Relaxed structures from a DFT study of interstitial H near the interface of SiO2 on Si(111)

They can include metastable forms and reference structures, such as a clean host or a free molecule. Learned potentials proposed many of the starting structures, and made any amorphous part.

A periodic cell (H13O170Si364, net moment 1 μB), relaxed in HSE06:
547
Lattice="11.5491 13.3358 0 -11.5491 13.3358 0 -0.2515 0.7446 30.4363" pbc="T T T"
Si -2.02 3.623 0.563
Si -2.011 16.941 0.58
Si -0.115 0.288 0.697
Si 0.017 6.896 0.731
Si 3.753 6.927 0.74
Si -5.959 10.314 0.683
Si -1.971 10.251 0.673
Si 1.846 10.273 0.737
Si 5.6 10.331 0.699
Si -3.956 13.532 0.661
Si 7.599 13.541 0.657
Si -0.111 13.608 0.705
Si 0.025 20.222 0.7
Si 3.725 20.273 0.68
Si -1.967 23.595 0.676
Si 1.843 23.616 0.727
Si 1.952 3.458 0.757
Si -3.936 6.848 0.849
Si -7.782 13.727 0.789
Si 3.774 13.723 0.798
Si 1.951 16.781 0.752
Si -5.877 16.93 0.84
Si 5.668 16.929 0.83
Si -3.937 20.184 0.859
Si -0.096 2.511 1.444
Si -3.966 9.162 1.352
Si 7.588 9.166 1.356
Si -9.708 12.523 1.444
Si -3.908 15.79 1.415
Si 7.642 15.798 1.409
Si 1.891 5.724 1.488
Si -1.945 5.802 1.494
Si -7.81 9.143 1.515
Si -0.063 9.133 1.492
Si 3.75 9.148 1.526
Si -5.891 12.509 1.5
Si -2.015 12.466 1.472
Si 1.848 12.516 1.453
Si 5.669 12.521 1.515
Si 9.537 12.475 1.472
Si -0.09 15.832 1.455
Si -1.938 19.134 1.479
Si 1.891 19.052 1.471
Si 5.64 19.16 1.549
Si -0.061 22.461 1.476
Si -5.891 19.149 1.592
Si -7.733 15.835 1.765
Si 3.817 15.834 1.765
Si -0.081 2.494 3.822
Si -1.966 5.799 3.847
Si -0.075 9.137 3.842
Si -3.936 9.155 3.754
Si 7.615 9.157 3.756
Si -9.706 12.497 3.816
Si -2.007 12.475 3.828
Si 1.845 12.495 3.822
Si 9.544 12.481 3.828
Si -3.907 15.8 3.799
Si -0.079 15.823 3.829
Si 7.643 15.806 3.795
Si -1.963 19.135 3.836
Si 1.87 19.109 3.839
Si -0.075 22.47 3.829
Si 1.869 5.775 3.852
Si -7.781 9.144 3.861
Si 3.773 9.148 3.87
Si -5.866 12.489 3.855
Si 5.688 12.496 3.866
Si -5.867 19.154 3.92
Si 5.673 19.16 3.889
Si -7.76 15.819 4.052
Si 3.789 15.822 4.052
Si -3.918 4.7 4.592
Si -2.016 8.039 4.598
Si 1.85 8.014 4.616
Si -5.84 8.056 4.628
Si 5.713 8.057 4.635
Si -7.792 11.377 4.631
Si -3.932 11.36 4.603
Si -0.076 11.369 4.608
Si 3.76 11.38 4.637
Si 7.621 11.362 4.604
Si -1.995 14.698 4.617
Si 9.556 14.704 4.614
Si -3.907 18.03 4.599
Si -0.058 18.029 4.646
Si 1.847 21.347 4.61
Si -2.013 21.374 4.592
Si -0.075 24.704 4.601
Si -0.059 4.694 4.652
Si 3.776 4.718 4.731
Si -9.727 14.698 4.664
Si -5.808 14.693 4.677
Si 1.825 14.697 4.668
Si 5.743 14.701 4.679
Si 3.777 18.058 4.722
Si -3.913 4.709 6.954
Si -0.061 4.702 7
Si -2.004 8.04 6.971
Si 1.856 8.027 6.969
Si -5.837 8.053 6.986
Si 5.714 8.053 6.989
Si -7.78 11.376 6.992
Si -3.92 11.361 6.967
Si -0.079 11.37 6.965
Si 3.768 11.378 6.995
Si 7.632 11.362 6.966
Si -9.715 14.695 7.02
Si -5.821 14.693 7.02
Si -1.997 14.701 6.978
Si 1.834 14.696 7.022
Si 5.729 14.698 7.021
Si 9.555 14.704 6.975
Si -3.907 18.04 6.958
Si -0.062 18.039 6.995
Si 3.781 18.053 7.049
Si -2.002 21.375 6.965
Si 1.854 21.362 6.964
Si -0.076 24.706 6.961
Si 3.781 4.712 7.055
Si -1.996 3.595 7.75
Si 1.838 10.25 7.749
Si 1.84 23.585 7.748
Si -0.089 0.243 7.788
Si 1.852 3.588 7.796
Si -3.922 6.927 7.771
Si -0.069 6.932 7.762
Si 3.786 6.942 7.78
Si -5.846 10.273 7.775
Si -1.995 10.261 7.768
Si 5.705 10.274 7.769
Si -7.769 13.597 7.79
Si -3.906 13.573 7.781
Si -0.09 13.579 7.788
Si 3.781 13.6 7.79
Si 7.647 13.576 7.774
Si -5.82 16.928 7.763
Si -1.993 16.928 7.753
Si 1.852 16.927 7.791
Si 5.726 16.933 7.764
Si -3.919 20.261 7.769
Si -0.069 20.268 7.759
Si 3.785 20.281 7.778
Si -1.991 23.596 7.762
Si -1.992 3.602 10.099
Si 1.859 3.593 10.141
Si -3.92 6.933 10.137
Si -0.053 6.935 10.121
Si 3.789 6.932 10.125
Si 1.832 10.246 10.101
Si -5.841 10.274 10.134
Si -1.99 10.269 10.136
Si 5.707 10.274 10.123
Si -3.914 13.576 10.133
Si -0.092 13.579 10.142
Si 7.64 13.578 10.124
Si 11.459 13.58 10.146
Si -5.81 16.93 10.107
Si -1.991 16.936 10.101
Si 1.857 16.933 10.137
Si 5.736 16.933 10.108
Si -3.917 20.268 10.133
Si -0.053 20.272 10.119
Si 3.788 20.273 10.125
Si -1.986 23.603 10.128
Si 1.836 23.581 10.102
Si -7.766 13.601 10.157
Si 3.781 13.603 10.155
Si -0.082 2.483 10.886
Si -1.977 5.828 10.883
Si 1.874 5.817 10.92
Si -0.082 9.143 10.945
Si -7.777 9.162 10.883
Si -3.911 9.164 10.917
Si 3.769 9.161 10.869
Si -9.702 12.459 10.89
Si 1.844 12.46 10.887
Si 5.713 12.487 10.932
Si -3.895 15.802 10.892
Si -0.081 15.815 10.881
Si 7.654 15.802 10.884
Si -7.737 15.85 10.896
Si 3.807 15.854 10.893
Si -5.845 19.14 10.911
Si 5.699 19.144 10.913
Si -1.975 19.164 10.882
Si 1.873 19.156 10.917
Si -3.91 22.503 10.901
Si -0.078 22.48 10.945
Si -5.84 12.487 10.951
Si -2.013 12.481 10.97
Si 9.538 12.477 10.964
Si -0.073 2.487 13.228
Si -1.956 5.834 13.228
Si 3.761 9.162 13.204
Si -9.708 12.445 13.236
Si 1.837 12.446 13.232
Si -3.877 15.802 13.24
Si -0.074 15.816 13.221
Si 7.67 15.8 13.23
Si -7.717 15.881 13.244
Si 3.823 15.884 13.24
Si -1.952 19.171 13.228
Si 3.766 22.497 13.223
Si 1.893 5.816 13.284
Si -0.094 9.134 13.322
Si -3.905 9.169 13.277
Si -5.844 12.492 13.322
Si -2.034 12.496 13.345
Si 5.711 12.491 13.295
Si 9.516 12.489 13.337
Si -5.846 19.132 13.271
Si 5.694 19.133 13.273
Si 1.889 19.156 13.279
Si -3.907 22.511 13.257
Si -0.089 22.474 13.323
Si -9.651 14.71 13.839
Si 1.895 14.71 13.843
Si -3.875 4.698 13.927
Si -5.85 8.047 13.944
Si 5.697 8.053 13.915
Si -3.864 18.036 13.937
Si -0.042 4.704 14.021
Si 1.875 8.039 14.049
Si 3.776 11.361 14.022
Si -5.818 14.749 14.047
Si 5.725 14.743 14.018
Si -0.04 18.032 14.007
Si -2.03 8.014 14.128
Si -7.781 11.358 14.057
Si -0.109 11.372 14.074
Si -1.967 14.737 14.131
Si 9.582 14.728 14.115
Si -2.031 21.358 14.109
Si 1.873 21.374 14.06
Si -0.105 24.711 14.077
Si -3.947 11.36 14.178
Si 7.598 11.359 14.172
Si -7.756 18.065 14.197
Si 3.779 18.069 14.197
Si -9.605 14.691 16.121
Si 1.935 14.685 16.127
Si 5.686 8.062 16.222
Si 7.704 18 16.238
Si -5.855 8.05 16.259
Si -3.817 18.019 16.252
Si -0.003 4.714 16.366
Si 1.891 8.044 16.402
Si -7.815 11.345 16.415
Si -0.167 11.365 16.432
Si 3.747 11.35 16.368
Si -5.811 14.769 16.397
Si 5.723 14.754 16.359
Si 0.008 18.032 16.352
Si 1.884 21.378 16.422
Si -0.16 24.71 16.438
Si -2.066 7.947 16.522
Si -1.934 14.779 16.532
Si 9.611 14.755 16.507
Si -2.071 21.305 16.501
Si -3.981 11.345 16.588
Si 7.556 11.338 16.586
Si -7.735 18.074 16.651
Si 3.786 18.081 16.651
Si -7.736 13.599 17.04
Si 3.809 13.59 17.026
Si -0.053 20.25 17.045
Si 1.845 3.463 17.145
Si -4.096 6.794 17.144
Si 1.78 10.281 17.103
Si -11.469 13.64 17.059
Si 0.069 13.63 17.058
Si -4.098 20.168 17.105
Si 1.755 23.597 17.148
Si -1.921 3.692 17.237
Si -0.027 6.93 17.158
Si -3.916 13.65 17.18
Si 7.617 13.646 17.16
Si 1.835 16.784 17.169
Si -5.682 17.007 17.199
Si 5.819 16.982 17.154
Si 3.871 7.061 17.295
Si -5.958 10.17 17.261
Si -2.054 10.164 17.304
Si 5.573 10.163 17.256
Si -1.892 17.063 17.282
Si 3.859 20.41 17.326
Si -2.05 23.515 17.297
H -7.806 13.649 18.518
H 3.758 13.628 18.505
O -10.999 13.815 18.638
O 0.528 13.794 18.641
O -4.667 19.905 18.649
O 1.551 3.01 18.721
O -4.645 6.47 18.691
O 1.681 10.309 18.736
O 1.521 16.323 18.741
O -4.092 13.84 18.807
O 7.42 13.849 18.784
O 6.178 17.208 18.758
O -5.242 17.277 18.783
O 1.564 23.538 18.773
O -1.827 3.937 18.875
O 4.16 7.452 18.894
O 5.285 9.848 18.87
O -6.207 9.866 18.882
O -2.02 9.944 18.949
O -1.703 17.379 18.903
O 4.133 20.843 18.922
O -2.019 23.292 18.938
Si 0.186 6.819 19.485
Si -10.345 14.991 19.539
Si 1.181 14.959 19.554
Si 6.567 18.516 19.641
Si -4.876 18.62 19.636
Si 4.589 8.725 19.84
H 1.207 5.816 19.863
Si -6.942 8.775 19.853
H 1.602 19.235 19.893
O -1.284 6.299 20.027
O 0.656 8.269 20.09
Si 1.666 9.543 20.149
O -3.566 11.659 20.131
O 8.007 11.694 20.118
Si -2.025 4.855 20.207
Si -3.513 13.265 20.182
Si 8.034 13.301 20.155
O 9.535 13.844 20.328
O -9.015 14.437 20.267
O 2.517 14.398 20.264
Si -1.88 18.189 20.308
Si 1.696 22.935 20.254
Si -2.628 10.371 20.383
O -2.002 13.762 20.39
O -3.451 18.552 20.392
O 0.805 21.583 20.414
Si -2.613 23.737 20.371
O -3.616 4.949 20.469
O 3.197 9.189 20.515
O -0.835 19.445 20.461
O 3.259 22.671 20.545
O 5.297 18.703 20.64
O 0.126 1.954 20.696
O 0.114 15.226 20.732
O -6.133 18.745 20.665
Si 0.687 19.994 20.757
O -5.964 8.485 21.128
O 5.593 8.487 21.113
O -3.521 9.237 21.095
O -3.507 22.602 21.085
O 1.171 10.596 21.254
O 1.203 24.075 21.275
O -1.445 10.704 21.405
O -4.363 13.807 21.405
O 7.199 13.828 21.396
Si 10.638 14.279 21.414
O -1.416 24.076 21.373
O -1.41 4.203 21.529
Si -0.882 14.179 21.463
O -6.792 14.733 21.549
O 4.746 14.688 21.522
O -1.633 17.272 21.59
Si -8.388 14.809 21.699
Si 3.153 14.763 21.692
O -0.076 12.86 21.904
O -0.148 26.292 21.914
Si -0.073 11.254 22.016
Si -0.083 24.685 22.018
Si 6.753 9.149 22.057
Si -4.811 9.158 22.068
O -8.842 16.306 22.123
O 2.699 16.258 22.127
Si 5.116 18.862 22.242
Si -6.305 18.846 22.273
O 1.173 19.802 22.312
Si -5.532 14.209 22.397
Si 6.015 14.207 22.38
O 1.455 6.864 22.574
O -5.244 10.617 22.614
O 6.317 10.598 22.627
O 10.02 15.155 22.632
O 3.806 19.758 22.633
O -5.009 6.14 22.669
O -1.483 14.976 22.744
O -4.855 19.391 22.7
H -1.532 21.533 22.679
O 3.997 6.445 22.754
O -8.912 13.79 22.849
Si -1.116 3.379 22.87
H 0.677 7.28 22.945
O 2.647 13.749 22.854
Si -1.165 16.563 22.94
O -6.411 17.43 23.046
O 5.066 17.466 23.058
O 0.392 16.744 23.195
O 0.423 3.471 23.254
O -5.988 12.968 23.288
O 5.594 12.964 23.286
H -1.165 21.29 23.279
O -4.962 15.324 23.398
O 6.544 15.357 23.36
Si 2.365 19.604 23.401
O -4.404 21.711 23.444
Si 1.99 3.41 23.513
O -4.443 8.407 23.473
Si 1.949 16.687 23.503
Si 2.601 6.36 23.6
O 0.013 10.821 23.554
O -0.016 24.268 23.56
Si -5.53 11.56 23.888
Si 6.045 11.556 23.892
O 2.472 4.826 24.048
Si -4.568 6.89 24.012
O 2.383 18.126 24.025
Si -4.478 20.204 24.023
O -1.871 4.022 24.128
Si -5.565 16.605 24.144
Si 5.943 16.628 24.122
O -1.854 17.233 24.222
Si 2.258 14.018 24.41
Si -9.293 14.065 24.406
O -3.168 6.314 24.613
O -9.199 15.654 24.647
O 0.746 13.56 24.678
O -10.819 13.653 24.669
O 2.304 15.611 24.65
O -3.095 19.616 24.655
O 2.098 20.528 24.711
O -6.762 11.054 24.794
O 4.819 11.053 24.806
O -4.335 17.38 24.811
O 7.191 17.394 24.767
O -4.242 11.745 24.864
O 7.332 11.745 24.867
H -1.7 13.075 24.905
H 9.836 13.147 24.884
O 2.402 7.15 25.011
Si 0.721 10.565 24.969
O 2.299 10.873 24.963
Si 0.674 23.973 24.976
O 2.264 24.219 24.96
Si -2.941 4.755 25.055
Si -2.907 18.052 25.101
O -5.72 19.957 25.056
O 5.765 19.954 25.066
O 0.593 9.002 25.293
O 4.984 16.208 25.349
O 0.467 22.43 25.321
O 3.304 13.243 25.362
O -8.27 13.253 25.353
O -6.545 16.209 25.364
Si -8.033 11.668 25.579
Si 3.546 11.659 25.592
Si -0.443 13.036 25.645
Si -0.458 26.458 25.631
Si 1.362 21.257 25.957
Si 1.485 7.924 26.094
O 0.001 11.521 26.053
O -0.005 24.955 26.062
Si -4.036 11.957 26.459
Si 7.54 11.965 26.46
O -2.506 4.639 26.608
Si -5.81 19.612 26.64
Si 5.722 19.58 26.646
O -2.488 17.96 26.658
O -2.63 11.287 26.906
O 8.934 11.276 26.905
O -4.062 13.519 26.858
O 7.538 13.528 26.854
O 10.938 14.031 26.943
Si -6.462 16.601 26.929
Si 5.081 16.577 26.919
O 0.281 20.455 26.888
O 0.355 7.121 26.961
O -0.573 13.946 26.961
O 5.813 18.018 27.03
O -5.752 18.052 27.038
O 2.458 21.813 27.016
O -4.529 7.016 27.172
O 2.471 8.583 27.197
O 3.762 11.445 27.183
O -7.809 11.456 27.171
O -4.517 20.38 27.175
O 4.365 6.807 27.264
O -5.208 11.221 27.257
O 6.36 11.255 27.271
O 4.344 20.069 27.292
O -7.91 16.666 27.613
O 3.638 16.65 27.612
O 5.908 15.433 27.684
O -5.627 15.474 27.712
O -0.636 3.191 27.825
O -0.925 9.361 27.787
O -3.054 15.705 27.835
O 8.472 15.748 27.827
O -0.618 16.467 27.812
O -0.925 22.698 27.813
Si -2.159 3.722 27.899
O -6.728 9.2 27.944
O -9.995 15.15 27.925
O 1.573 15.105 27.932
Si -2.133 17.012 27.919
Si 3.763 8.08 28.029
O 4.886 9.23 28.039
Si -6.565 10.801 27.98
Si 5.015 10.834 28.012
Si -4.261 14.671 27.969
Si 7.298 14.678 27.961
Si 3.701 21.381 27.952
Si -0.043 1.701 28.051
O -2.08 7.038 28.059
Si -0.643 7.776 28.065
Si -2.246 10.257 28.089
Si -0.023 14.98 28.053
O -2.093 20.378 28.103
Si -0.652 21.105 28.052
Si -2.24 23.6 28.104
O -3.482 9.22 28.248
Si -3.574 7.611 28.289
Si -3.583 20.962 28.315
O -3.48 22.571 28.285
Si -8.863 15.986 28.71
Si 2.692 15.964 28.712
O -2.362 4.442 29.341
O -2.327 17.732 29.358
O -0.457 1.102 29.491
O -0.013 7.604 29.534
O 3.389 7.675 29.534
O -2.081 11.079 29.465
O -6.498 11.281 29.51
O 5.07 11.349 29.53
O -4.273 14.063 29.461
O 7.29 14.078 29.457
O -0.445 14.403 29.5
O 0.02 20.912 29.504
O 3.298 21.063 29.476
O -2.076 24.441 29.469
O 1.994 3.829 29.6
O -8.055 14.914 29.628
O 3.511 14.906 29.636
O 1.987 17.139 29.597
O -4.239 7.208 29.686
H 1.613 10.983 29.682
O -4.274 20.549 29.696
H 1.612 24.327 29.672
H -6.283 17.69 29.796
H 5.261 17.667 29.786
